DFT results

Ga2TeSe (R3m) was studied in PBE+D3(BJ) (remark: doubtful), where its ρ equals 5.317 g/cm^3.
NbMn2 (P63/mmc, #194) was studied in PBE, where its ρ equals 8.526 g/cm^3, its average distance from each atom to its closest neighbor equals 2.511 Å, its unit-cell parameter a equals 4.807 Å, its c lattice constant equals 7.893 Å and its avg. NN distance at the Mn site (6 neighbors) equals 2.419 Å. Experimentally, it has a = 4.891, c = 7.969 Å (MgZn2 type (C14)).
Within r2SCAN, HfZr3S8 (Amm2, #38) is found to have a ρ of 4.743 g/cm^3, an average distance from each atom to its closest neighbor of 2.532 Å, a unit-cell parameter a of 4.412 Å, a b lattice parameter of 8.759 Å, a c lattice constant of 12.84 Å and an avg. 1NN shell distance (S site) of 2.830 Å.
Ce2SnO6 (P-3m1, #164) was studied in PBEsol, where its ρ equals 7.322 g/cm^3, its average distance from each atom to its closest neighbor equals 2.252 Å, its unit-cell parameter a equals 3.749 Å, its c lattice constant equals 9.220 Å and its avg. NN distance at the Sn site (2 neighbors) equals 2.173 Å.
Within PBE, BaPbZr2O6 (Pmm2, #25) is found to have a ρ of 6.841 g/cm^3, an average distance from each atom to its closest neighbor of 2.202 Å, a unit-cell parameter a of 4.217 Å, a b lattice parameter of 8.425 Å, a c lattice constant of 4.256 Å and an avg. NN distance at the Ba site (4 neighbors) of 2.913 Å.
BaSrSbCl (P4/mmm, #123) was studied in PBEsol, where its ρ equals 4.480 g/cm^3, its average distance from each atom to its closest neighbor equals 3.265 Å, its unit-cell parameter a equals 4.618 Å, its c lattice constant equals 6.643 Å and its avg. NN distance at the Sb site (6 neighbors) equals 3.284 Å.
CoRuCu (I4mm, #107) was studied in PBE, where its ρ equals 10.10 g/cm^3, its average distance from each atom to its closest neighbor equals 2.503 Å, its unit-cell parameter a equals 2.617 Å, its c lattice constant equals 10.73 Å and its avg. NN distance at the Ru site (12 neighbors) equals 2.593 Å.
CaMn2Ga2 (I4/mmm, #139) was studied in PBE, where its ρ equals 5.218 g/cm^3, its average distance from each atom to its closest neighbor equals 2.642 Å, its unit-cell parameter a equals 4.026 Å, its c lattice constant equals 11.36 Å and its avg. NN distance at the Ga site (5 neighbors) equals 2.545 Å.
VMoS5 (I4mm, #107) was studied in PBEsol, where its ρ equals 2.467 g/cm^3, its average distance from each atom to its closest neighbor equals 2.190 Å, its unit-cell parameter a equals 6.170 Å, its c lattice constant equals 10.86 Å and its avg. NN distance at the S site (2 neighbors) equals 2.233 Å.
RbAu4Ga6 (P-6m2, #187) was studied in r2SCAN, where its ρ equals 9.986 g/cm^3, its average distance from each atom to its closest neighbor equals 2.752 Å, its unit-cell parameter a equals 7.677 Å, its c lattice constant equals 4.208 Å and its avg. 1NN shell distance (Ga site) equals 2.879 Å.
Within PBE, Al3P2As (P3m1, #156) is found to have a ρ of 2.776 g/cm^3, an average distance from each atom to its closest neighbor of 2.399 Å, a unit-cell parameter a of 3.945 Å, a c lattice constant of 9.667 Å and an avg. NN distance at the Al site (4 neighbors) of 2.417 Å.
In5AlAs4N2 (Pmm2, #25) was studied in r2SCAN, where its ρ equals 5.770 g/cm^3, its average distance from each atom to its closest neighbor equals 2.298 Å, its unit-cell parameter a equals 3.927 Å, its b lattice parameter equals 12.20 Å, its c lattice constant equals 5.577 Å and its avg. NN distance at the N site (4 neighbors) equals 2.193 Å.
Within PBEsol, Cs2S (P63/mmc, #194) is found to have a ρ of 4.580 g/cm^3, an average distance from each atom to its closest neighbor of 3.471 Å, a unit-cell parameter a of 5.717 Å, a c lattice constant of 7.632 Å and an avg. 1NN shell distance (Cs site) of 3.723 Å. As measured, Cs2S (Pnma) has a density of 4.19 g/cm³ (direct density measurement).
Al5P3N2 (R3m, #160) was studied in PBE, where its ρ equals 2.581 g/cm^3, its average distance from each atom to its closest neighbor equals 2.114 Å, its unit-cell parameter a equals 3.579 Å, its c lattice constant equals 44.53 Å and its avg. NN distance at the N site (4 neighbors) equals 2.074 Å.
rock-salt SnSe was studied in PBEsol, where its ρ equals 6.250 g/cm^3, its average distance from each atom to its closest neighbor equals 2.972 Å, its unit-cell parameter a equals 5.945 Å and its avg. NN distance at the Se site (6 neighbors) equals 2.972 Å. When it is measured, a = 6.02 Å (cF8). When SnSe (orthorhombic distorted rock salt, Pnma) is measured, the density is 6.18 g/cm³ (300 K).
Within rVV10, PbSi3C3Sn (P3m1, #156) is found to have a ρ of 5.924 g/cm^3, an average distance from each atom to its closest neighbor of 2.081 Å, a unit-cell parameter a of 3.161 Å, a c lattice constant of 14.46 Å and an avg. 1NN shell distance (Pb site) of 2.842 Å.
Within PBEsol, YF3 (R-3c) is found to have a ρ of 2.986 g/cm^3, an average distance from each atom to its closest neighbor of 2.166 Å, a unit-cell parameter a of 6.121 Å, a c lattice constant of 15.00 Å and a minimum pair distance r_min around Y sites of 2.166 Å. When YF3 (orthorhombic YF3 type, Pnma) is measured, the density is 5.069 g/cm³ (X-ray density, X-ray diffraction).
Within PBE, In4Al2N3As3 (Cm, #8) is found to have a ρ of 5.383 g/cm^3, an average distance from each atom to its closest neighbor of 2.169 Å, a unit-cell parameter a of 6.578 Å, a b lattice parameter of 11.37 Å, a c lattice constant of 6.432 Å and a lattice parameter β (conventional cell) of 90.13 °.
Mg2OsH6 (Fm-3m, #225) was studied in PBEsol, where its ρ equals 5.625 g/cm^3, its average distance from each atom to its closest neighbor equals 1.838 Å, its unit-cell parameter a equals 6.613 Å and its avg. NN distance at the Mg site (12 neighbors) equals 2.338 Å. Experiment gives it a = 6.683 Å (K2PtCl6 type, powder, X-ray and neutron diffraction).
SrMgO2 (Pnma, #62) was studied in r2SCAN, where its ρ equals 4.328 g/cm^3, its average distance from each atom to its closest neighbor equals 2.124 Å, its unit-cell parameter a equals 5.829 Å, its b lattice parameter equals 3.350 Å, its c lattice constant equals 11.31 Å and its avg. NN distance at the Mg site (4 neighbors) equals 1.989 Å.
Nb6GaAl (Pm-3, #200) was studied in PBEsol, where its ρ equals 8.059 g/cm^3, its average distance from each atom to its closest neighbor equals 2.616 Å, its unit-cell parameter a equals 5.127 Å and its avg. NN distance at the Nb site (14 neighbors) equals 2.979 Å.
CsCl-type RbBr (+0.75% axial strain in the [110] direction) was studied in PBEsol, where its ρ equals 4.053 g/cm^3, its average distance from each atom to its closest neighbor equals 3.518 Å, its d_min(Rb–first shell) equals 3.518 Å, its largest Rb–ligand distance in the first coordination shell equals 3.544 Å and its mean ε_trans equals -0.209 %. In the lab, unstrained RbBr (Fm-3m) shows a density of 3.35 g/cm³ (single crystal, 300 K).
Within PBEsol, Li3SbS4 (I-42m) is found to have a ρ of 2.630 g/cm^3, an average distance from each atom to its closest neighbor of 2.381 Å, a unit-cell parameter a of 5.629 Å, a c lattice constant of 10.79 Å and an avg. NN distance at the Li site (4 neighbors) of 2.421 Å.
Nb3AlC2 (P63/mmc, #194) was studied in r2SCAN, where its ρ equals 6.797 g/cm^3, its average distance from each atom to its closest neighbor equals 2.306 Å, its unit-cell parameter a equals 3.114 Å, its c lattice constant equals 19.19 Å and its avg. 1NN shell distance (Nb site) equals 2.207 Å.